{"compound": "TiSiAs (001) surface", "space_group": "P4/nmm, #129", "method": "r2SCAN meta-GGA", "surface energy σ [J/m^2]": 0.81}
{"compound": "NiZrTe2", "space_group": "P-3m1, #164", "method": "r2SCAN meta-GGA", "mean atomic volume [A^3/atom]": 21.7}
{"compound": "Be3Rh2I12", "space_group": "P622, #177", "system": "lithium at the beryllium position", "method": "r2SCAN+rVV10, against HSE06's band edges", "acceptor ionization energy [eV]": 1.12, "ionisation energy of the defect's deepest level with respect to the closer band edge [eV]": 1.08}
{"compound": "GePBr", "space_group": "Pnma, #62", "system": "silicon at the phosphorus position", "method": "r2SCAN+rVV10, against HSE06's band edges", "donor ionization energy [eV]": 1.58, "acceptor ionization energy [eV]": 1.45, "ionisation energy of the defect's deepest level with respect to the closer band edge [eV]": 1.18, "acceptor PL peak energy [eV]": 1.09, "classical carrier capture barrier ΔEb [eV]": 0.82}